Calculated properties

When bulk Si (cubic, Fd-3m) is measured, the band gap is 1.12 eV (298 K).
Task: estimate the HSE06@PBE result for a (001) slab of Si (8.2 Å layer with hydrogen surface passivation).
Answer: calculated energy gap 2.16 eV

Q: What does DFT-PBE give for a (100) slab of LaIrNiAs$_2$ (P4/nmm) (d$_{slab}$ = 4.4 Å)?
A: The calculated energy gap is 0.00 eV.

Q: What does HSE06@PBE give for a sheet of SrSbSe3 (R-3) (1 layer)?
A: The calculated energy gap is 2.11 eV.

Q: What does DFT (LDA) give for a (110) slab of ordered K$_{0.5}$Na$_{0.5}$Au (P4/mmm) (d$_{slab}$ = 8.0 Å)?
A: The calculated energy gap is 0.00 eV.

Q: What does HSEsol give for delafossite CuInO2 (R-3m)?
A: The calculated energy gap is 1.52 eV.

Task: estimate the HSE06@PBE result for a (100) slab of PbFCl-type LaOCl (d$_{slab}$ = 4.1 Å) (remark: doubtful).
Answer: calculated energy gap 6.99 eV

When bulk SiC (cubic, F-43m) is measured, the band gap is 2.39 eV (300 K).
Task: estimate the HSE06@PBE result for a (110) slab of 3C-SiC (F-43m) (7.7 Å layer with hydrogen surface passivation).
Answer: calculated energy gap 3.04 eV

Task: estimate the DFT-PBE result for In3Ga2AlP6 (Pm).
Answer: calculated energy gap 0.97 eV